Computed values

lanthanum copper germanide (La2CuGe6) (Amm2), relaxed using the r2SCAN functional, b the shortest axis and c the longest
functional: LAK + Boltzmann transport with a constant relaxation time
remark: the same calculation in r2SCAN missed its lab check on Hall coefficients for a constant mean free path; so anisotropic that a polycrystal's value can lie far from the mean
ordinary low-field Hall coefficient R_H for B ∥ a at 295 K (negative for electrons): 5.16 ×10⁻¹⁰ m³/C
ordinary R_H (B ∥ b, B → 0, 295 K): 11.2 ×10⁻¹⁰ m³/C
weak-field ordinary Hall constant at 295 K for a c-axis field (positive if hole-like): 2.71 ×10⁻¹⁰ m³/C
ordinary R_H at 295 K (low-field limit, directional average, negative if electron-like): 6.34 ×10⁻¹⁰ m³/C

4H-SiC (P63mc), P on C's site next to interstitial O, 4H polytype, charge -1, on the C site with 4 Si at 1.89 Å, atom: Si with 1 O at 1.65 Å, 3 C at 1.91 to 1.92 Å and 1 P at 2.19 Å, 1.6 Å from the defect
functional: r²SCAN ΔSCF
remark: such values missed their lab check; the frozen core may make Si's shifts 10 to 20% too large
silicon 2p core-electron binding energy minus its value at the same site in the defect-free lattice: -0.77 eV
Si 2p binding energy minus its site-averaged value in the defect-free lattice: -0.75 eV
initial-state contribution to the Si 2p core-level shift relative to the same site in the perfect crystal: -0.75 eV
core-hole screening component of the silicon 2p XPS chemical shift vs. the same crystallographic site in the defect-free crystal: -0.02 eV

aqueous-phase scission of the silicon–nitrogen bond in Si(CH3)(NH2)2-NHSiH3 (a molecular model for SiCN) by the OH⁻ ion, 3 added explicit waters, c(etchant) = 1 mol/L, along the associative path
functional: LC-ωPBE-D3(BJ)/SMD//B3LYP-D4
remark: this method missed its lab check; the change with temperature is unreliable; ωB97M-V's Si-N barriers are far below those from measured etch rates
log10 of the per-bond transition state theory rate in s⁻¹ at 80 °C in 1 M etchant: 0.0

Ag atom occupying an Ta site in amorphous Ta2N, site-averaged
functional: r2SCAN
remark: not checked against measurements; a learned potential made the glass; only 1 site gave a value; sites were chosen for an easy hop of the host's atom
E_b(solute–V_Ta), neighbouring pair, positive for attraction: 0.42 eV

reaction CH2C* → CH2* + C* on Si-terminated hexagonal MoSi2(10-11)
functional: harmonic transition-state theory on rev-vdW-DF2
remark: this method missed its lab check on barriers; no saddle was found on the path
log10 of the rate constant of the forward reaction in s⁻¹ at 200 °C: -2.9
log10 of the rate constant of the forward reaction in s⁻¹ at 300 °C: 0.0
log10 of the rate constant of the forward reaction in s⁻¹ at 400 °C: 2.1
log10(k_rev/s⁻¹) at 300 °C, per site at unit coverages: 0.0

the reaction Ti(N(CH3)2)2(NH3)* → Ti(HN(CH3)2)(N(CH3)2)(NH2)* on N/Ti-terminated TiN(100)
functional: optB88-vdW//rev-vdW-DF2
remark: this method puts whole depositions too far uphill
reaction energy E_rxn, non-interacting separate adsorbates: -0.05 eV

amorphous SiO2 with 4.1 OH groups per square nanometer, reaction O-H* + (O)2SiCl2* → (O)3SiCl* + HCl (later ligand exchange; following O-H* + SiCl4 → O-SiCl3* + HCl and then O-H* + O-SiCl3* → (O)2SiCl2* + HCl; the grafted Si is bonded to two O of the surface), A = 1.45 nm² per surface cell
functional: transition-state theory on ωB97M-V//r²SCAN+rVV10
remark: r2SCAN+rVV10 missed its lab check on barriers; a higher saddle may lie on the way; may be largely strain; one patch of a glass that a learned potential made
log10 of the rate constant in s⁻¹ at 100 °C: -13.9
log10 of the rate constant in s⁻¹ at 200 °C: -8.4
log10 of the rate constant in s⁻¹ at 300 °C: -4.9
log10 of the rate constant in s⁻¹ at 400 °C: -2.3

isolated tungsten adatom on an unsupported 2H-WS2 monolayer
functional: r²SCAN+rVV10
remark: the same atoms are lower as another defect; such values missed their lab check
(+/0) level relative to the valence band maximum: 0.54 eV
(+/0) level's depth below the conduction band minimum: 1.43 eV
absolute (+1/0) transition level (vacuum level = 0): -5.41 eV
(0/-) level relative to the valence band maximum: 1.87 eV
(0/-) level's depth below the conduction band minimum: 0.11 eV
absolute (0/-1) transition level (vacuum level = 0): -4.09 eV

strontium platinum arsenide (SrPtAs) (P63/mmc), r2SCAN lattice parameters and atomic positions
functional: LAK + Boltzmann transport with a constant relaxation time
remark: the same calculation in r2SCAN missed its lab check on Hall coefficients for a constant mean free path; so anisotropic that a polycrystal's value can lie far from the mean
ordinary low-field Hall coefficient R_H for B ∥ a at 295 K (negative for electrons): 2.80 ×10⁻¹⁰ m³/C
weak-field ordinary Hall constant at 295 K for a c-axis field (positive if hole-like): 5.30 ×10⁻¹⁰ m³/C
ordinary R_H at 295 K (low-field limit, directional average, negative if electron-like): 3.63 ×10⁻¹⁰ m³/C

gaseous N,N'-diisopropylacetamidine (HiPr-amd), N atom (bonded to H and 2 C), free gas-phase molecule
functional: r²SCAN ΔSCF on r²SCAN+rVV10 geometries
N 1s CEBE (vs. vacuum, calibrated to one measured line): 404.71 eV
N 1s binding energy shift relative to N bonded to 3 H in gas-phase NH3: -0.81 eV
N 1s binding-energy shift excluding final-state relaxation, relative to N coordinated to 3 H in gaseous NH3: 0.84 eV
final-state component ΔE_final of the N 1s shift from N bonded to 3 H in NH3 gas: -1.65 eV

La interstitial in a-W2N, relaxed from the largest voids, site-averaged
functional: PBEsol on r²SCAN geometries
remark: not checked against measurements; a learned potential made the glass
formation energy in the La-rich limit (bulk La reference): -1.79 eV

hydroxylated monoclinic ZrO2(-111), with 4.5 bridging OH per nm², reaction Ru(tmm)(CO)3 → Ru(tmm)(CO)2* + CO (Ru(tmm)(CO)3 = tricarbonyl(trimethylenemethane)ruthenium) at a full inhibitor layer of 3-hexyne (bound by hexyne + H* → C6H11*; 3.0 per nm²), less one molecule per cell,, 1.33 nm² cell, gas at 10 Pa
functional: transition-state theory on HSE06-D3(BJ)//r²SCAN+rVV10
remark: not checked against measurements; an unconfirmed saddle; the reference layer relaxed to a lower form; the separated products may be too high; with estimated vibrations
lg(r_net / s⁻¹) per site, competing pathways excluded, T = 150 °C: -19.1
lg(r_net / s⁻¹) per site, competing pathways excluded, T = 250 °C: -15.6
lg(r_net / s⁻¹) per site, competing pathways excluded, T = 350 °C: -13.2

clean GaN (10-10) facet, reaction NH3(g) → NH2* + H* (dissociative adsorption; NH2 goes to the Ga atom and H to the N atom) at two top atoms that surface each other across a trough (bare Ga and bare N), A = 1.32 nm² per surface cell
functional: r²SCAN+rVV10
QTAIM (Bader) charge of the reacting Ga atom at the transition state: 1.68 e
QTAIM (Bader) charge of the reacting H atom at the transition state: 0.51 e

F adlayer on the mixed Al/Rh-terminated RhAl(110) surface, in-plane cell area 1.01 nm²
functional: r²SCAN+rVV10//rev-vdW-DF2
remark: not checked against measurements
average formation energy per adsorbate at a coverage of 1.0 nm⁻², relative to gas-phase F2: -3.70 eV
average formation energy per adsorbate at a coverage of 4.0 nm⁻², relative to gas-phase F2: -3.87 eV
average formation energy per adsorbate at a coverage of 5.9 nm⁻², relative to gas-phase F2: -3.82 eV
average formation energy per adsorbate at a coverage of 7.9 nm⁻², relative to gas-phase F2: -3.79 eV

gas-phase reaction SbH2(OMe) → SbH + MeOH
functional: ωB97M(2)//PBE0-D3(BJ)
remark: not checked against measurements
ΔrH(298 K): 100.2 kJ mol⁻¹

amorphous In-Ga-Zn oxide (In:Ga:Zn = 1:3:2), O atom (bonded to 3 Ga; 2.53 Å from the defect) at an O vacancy holding one H (charge -1; as H on metal; the missing O was bonded to 2 Ga and 1 Zn; nearest metals Zn at 1.9 Å, Ga at 2.0 Å, Ga at 2.7 Å, Ga at 3.2 Å and In at 3.4 Å)
functional: LAK on r²SCAN geometries
remark: such values missed their lab check; a learned potential made the glass; metals trap two of the electrons, and in HSE06 such forms are almost never as stable as charge +1
nuclear quadrupole coupling constant C_Q of ¹⁷O: 5.87 MHz